- LiAg2NbSeS3 (Cm, no. 8): r²SCAN E_f -0.81 eV/atom
- Li3NbO4 (I4/mmm, no. 139), at 3 GPa: evGW0@PBEsol calculated band gap 3.19 eV
- CsY2TlTe4 (P-6m2, no. 187): PBEsol static k value 16.1
- CaSnSe2 (P4/mmm, no. 123): r²SCAN E_f -1.37 eV/atom
- Zn3S2Te (I-4m2, no. 119), +2.4% biaxial strain in the (001) plane: PET-OMat-S (machine-learned potential) volume 23.6 A^3/atom
- ZrHfNbN3 (P3m1, no. 156), -2.25% biaxial strain in the (0001) plane: LDA electronic DOS in a window of about ±0.2 eV centered on the Fermi energy 0.332 states/eV per atom, average of the two in-plane principal stresses (tension taken as positive) -11.53 GPa
- MgAl2O4 (R3m, no. 160): WC (remark: doubtful: it includes the strain energy of another functional's geometry) energy relative to the Fd-3m phase 50.90 meV atom⁻¹
- HfAuAgZn (F-43m, no. 216): r²SCAN E_f -0.26 eV/atom
- Hf2ZrN (C2, no. 5): PET-OMat-S (machine-learned potential) E_f -0.99 eV/atom
- Al (Fm-3m), -2.4% uniaxial strain along [111]: r²SCAN (remark: doubtful: the cell may not be fully relaxed) phonon resistivity ρph perpendicular to c at T = 300 K 1.970 μΩ-cm, ρc (phonon-limited, 300 K) 2.104 μΩ-cm, e-ph coupling constant 0.359, electron mean free path at 300 K 28.76 nm; vs measured: unstrained Al (Fm-3m): resistivity = 2.65 μΩ cm (bulk metal), resistivity = 2.8 μΩ cm (293 K), electron–phonon coupling constant = 0.38 (by McMillan's formula)
- HfTaV2C4 (Cmmm, no. 65): PBEsol E_f -0.58 eV/atom
- MgIr2ZnGa2 (P-3m1): HSE06 volume 14.5 A^3/atom